Simulation summary

IrO₂ (P4₂/mnm), at 2 GPa by PBEsol -> resistivity times mean free path, ρλ (along c) 15.28 10⁻¹⁶ Ω m²
Fe₂LaGe₂ (I4/mmm), on the lattice of LaFe2Si2 by PBE -> resistivity times mean free path, ρλ (along c) 8.590 10⁻¹⁶ Ω m²